{"formula": "4H-SiC", "sg": "P6_3mc, #186", "case": "substitutional In impurity at the Si site, 4H polytype, hexagonal (h) Si site, charge -1, no free-carrier scattering, 1e20 defects/cm³", "xc": "HSE06 (partly with r²SCAN force constants) + T-matrix and Boltzmann transport", "remark": "the same calculation in r2SCAN missed its lab check on dopants that give free carriers; the defect's scattering is probably a little low; from a small supercell, whose images affect the defect strongly", "mean phonon relaxation rate due to defect scattering at 2 THz [ns⁻¹]": 1.2, "mean phonon relaxation rate due to defect scattering at 3 THz [ns⁻¹]": 13, "mean phonon relaxation rate due to defect scattering at 4 THz [ns⁻¹]": 270, "mean phonon relaxation rate due to defect scattering at 6 THz [ns⁻¹]": 120, "mean phonon relaxation rate due to defect scattering at 8 THz [ns⁻¹]": 67, "mean phonon relaxation rate due to defect scattering at 12 THz [ns⁻¹]": 75}
{"formula": "gaseous ZnEtBr", "case": "name: bromo(ethyl)zinc", "xc": "ωB97M-V//ωB97X-D3(BJ)", "Zn-centred 4s character of the orbital holding the additional electron in the structurally relaxed anion [%]": 46, "C-centred 2p character of the orbital holding the additional electron in the structurally relaxed anion [%]": 14, "Br-centred 4p character of the orbital holding the additional electron in the structurally relaxed anion [%]": 8, "C-centred 2s character of the orbital holding the additional electron in the structurally relaxed anion [%]": 5, "fraction of the excess-electron orbital not spanned by the occupied free-atom shells at the anion equilibrium geometry [%]": 26, "√⟨r²⟩ of the excess-electron orbital at the anion's equilibrium structure [angstrom]": 2.3}